DFT results

Formula & Symmetry & Method & Result \\
\hline
Cs$_{2}$CdSnSe$_{4}$ & I-42m & r2SCAN+rVV10 & n(Sn 5p) per atom summed over filled states 2.1; n(Se 4p) per atom summed over filled states 4.9; selenium 4p band centre (filled states only, valence band top at zero) -1.41 eV \\
K$_{2}$TlRhBr$_{6}$ & R-3 & r2SCAN+rVV10 & n(K 3p) per atom summed over filled states 6.0; potassium 3p band centre (filled states only, valence band top at zero) -12.75 eV; n(Tl 6s) per atom summed over filled states 1.9; thallium 6s band centre (filled states only, valence band top at zero) -3.84 eV; n(Tl 6p) per atom summed over filled states 0.9; n(Rh 4d) per atom summed over filled states 7.8 \\
La$_{9}$Ru$_{4}$In$_{5}$ & I4/mmm & r²SCAN & n(In 5s) per atom summed over filled states 1.2; band center ε_5s − E$_{F}$ of occupied In states -5.57 eV; n(In 5p) per atom summed over filled states 2.0; band center ε_5p − E$_{F}$ of occupied In states -1.60 eV \\
HgBeSe2 & I-42d & r²SCAN & n(Hg 5d) per atom summed over filled states 10; mercury 5d band centre (filled states only, valence band top at zero) -6.46 eV; n(Se 4p) per atom summed over filled states 4.6; selenium 4p band centre (filled states only, valence band top at zero) -2.56 eV \\
Mg4Ir & I4/m & r²SCAN & n(Ir 5d) per atom summed over filled states 8.7; band center ε_5d − E$_{F}$ of occupied Ir states -2.24 eV \\
ordered KBa$_{0.5}$Ca$_{0.5}$Sb & Pmc2$_{1}$ & r2SCAN+rVV10 & n(Sb 5p) per atom summed over filled states 4.9; antimony 5p band centre (filled states only, valence band top at zero) -0.73 eV \\
YHf$_{3}$Ir$_{2}$ & Pmc2$_{1}$ & r²SCAN & n(Y 4d) per atom summed over filled states 2.1; band center ε_4d − E$_{F}$ of occupied Y states -2.23 eV; n(Hf 5d) per atom summed over filled states 2.9; band center ε_5d − E$_{F}$ of occupied Hf states -2.42 eV; n(Ir 5d) per atom summed over filled states 7.9; band center ε_5d − E$_{F}$ of occupied Ir states -3.24 eV \\
Mg$_{8}$NiZn$_{2}$ & C2/m & r²SCAN & n(Ni 3d) per atom summed over filled states 9.2; band center ε_3d − E$_{F}$ of occupied Ni states -1.53 eV; n(Zn 3d) per atom summed over filled states 10; band center ε_3d − E$_{F}$ of occupied Zn states -7.54 eV \\